Na4HF3 in Pm-3m
functional: DFT-PBEsol
formation energy per atom: -2.1 eV per atom

D022 tantalum trialuminide, (100) surface plane, 7.7 Å thin film
functional: DFT-r2SCAN
N(E) within ~0.2 eV of E_F: 0.465 states/eV per atom